First-principles data

HSE06 run on InGa₃P₄ (P3m1), biaxially strained by -3.6% in the (101̄0) plane, cell otherwise fixed finished: theoretical min. direct gap = 1.501 eV, strain energy = 38.52 meV atom⁻¹, average of the two in-plane principal stresses (tension taken as positive) = -8.523 GPa